MgCp2 adsorbed on bare cubic TaN(100), distorted, coverage 0.65 per nm², intact | r²SCAN+rVV10 (remark: partly dissociated, with a bond stretched by over 18%; the thin slab distorts; the surface is metastable, as it has a lower form) | closest bonding distance of adsorbate C to surface Ta 2.56 Å | closest bonding distance of adsorbate Mg to surface N 2.06 Å | largest change in magnesium-carbon bond length on adsorption 0.695 Å | largest change in C-C bond length on adsorption -0.024 Å